{"compound": "(2×1)-reconstructed diamond(100) surface, each dimer carbon bonded to a single H", "system": "etch step (*C)2(*CH)CH + HCl(g) → (*C)2CHCl + *CH2 (HCl breaking the C-C dimer bond), 1.01 nm² cell", "method": "HSE06-D3(BJ)//r2SCAN+rVV10", "remark": "not checked against measurements", "adsorption energy before reaction (negative if bound) [eV]": -0.17, "reaction energy (from the separated reactants to the product) [eV]": 1.44}
{"compound": "Ge(111), with one H on each top Ge atom", "system": "etch step (*Ge)SiH2Cl + HF(g) → *GeH + SiH2ClF(g) (HF breaking the last Si-Ge back bond), 1.25 nm² cell", "method": "HSE06-D3(BJ)//r2SCAN+rVV10 with a ωB97M-V cluster correction", "remark": "not checked against measurements", "adsorption energy before reaction (negative if bound) [eV]": -0.20, "reaction energy (from the separated reactants to the separated products) [eV]": -0.89, "reaction energy (from the separated reactants to the adsorbed products, before desorption) [eV]": -1.15, "desorption energy of the gaseous product [eV]": 0.26}
{"compound": "silicon (111) surface with one Si–H bond per top-layer atom", "system": "reaction Si-H* + Ta(NMe2)5 → Si-Ta(NMe2)4* + HNMe2 (ligand exchange on a hydrogen-ended surface), 1.15 nm² cell", "method": "HSE06-D3(BJ)//r2SCAN+rVV10 with a ωB97M-V cluster correction", "remark": "not checked against measurements", "adsorption energy before reaction (negative if bound) [eV]": -0.73, "reaction energy (from the separated reactants to the separated products) [eV]": 0.49, "reaction energy (from the separated reactants to the adsorbed products, before desorption) [eV]": 0.01, "desorption energy of the gaseous product [eV]": 0.48}
{"compound": "F-covered α-quartz SiO2(0001) at 9.7 F nm⁻²", "system": "etch step (*O)2SiF2 + Cl(g) → (*O)SiClF2 + *O• (Cl• breaking the Si-O back bond, from the Si side), 1.44 nm² cell", "method": "rev-vdW-DF2//r2SCAN+rVV10", "remark": "not checked against measurements; without the halogen atom's spin-orbit coupling", "adsorption energy before reaction (negative if bound) [eV]": -0.14, "reaction energy (from the separated reactants to the product) [eV]": 1.06}
{"compound": "β-Si3N4(0001) with a NH2 coverage of 6.0 nm⁻² and a NH coverage of 6.0 nm⁻²", "system": "etch step (*N)2SiF2 + H(g) → (*N)SiF2• + *NH (H• breaking the Si-N back bond, from the N side; once the site has reacted with 1 HF; the site also has a dative bond to *NH2), 1.50 nm² cell", "method": "HSE06-D3(BJ)//r2SCAN+rVV10", "remark": "not checked against measurements", "adsorption energy before reaction (negative if bound) [eV]": -0.01}
{"compound": "hydroxylated α-Al2O3(0001) surface with 15.3 nm⁻² of bridging OH", "system": "reaction O-Al(OMe)2* + H2O → O-Al(OH)(OMe)* + MeOH (co-reactant's ligand exchange; following O-H* + Al(OMe)3 → O-Al(OMe)2* + MeOH; the grafted Al is bonded to one O and two OH of the surface), 1.37 nm² cell", "method": "rev-vdW-DF2//r2SCAN+rVV10", "remark": "not checked against measurements", "adsorption energy before reaction (negative if bound) [eV]": -0.68, "reaction energy (from the separated reactants to the separated products) [eV]": 0.07, "reaction energy (from the separated reactants to the separated products, at the best site found) [eV]": -0.03, "reaction energy (from the separated reactants to the adsorbed products, before desorption) [eV]": -0.37, "desorption energy of the gaseous product [eV]": 0.44}
{"compound": "Si0.5Ge0.5(100)-(2×1) slab whose dimer atoms each carry one H", "system": "reaction Si-H* + MgCp2 → Si-Mg(C5H5)* + CpH (ligand exchange on a hydrogen-ended surface), 1.22 nm² cell", "method": "r2SCAN+rVV10", "remark": "not checked against measurements; one random arrangement of the alloy", "adsorption energy before reaction (negative if bound) [eV]": -0.48, "reaction energy (from the separated reactants to the separated products) [eV]": 0.70, "reaction energy (from the separated reactants to the adsorbed products, before desorption) [eV]": 0.30, "desorption energy of the gaseous product [eV]": 0.40}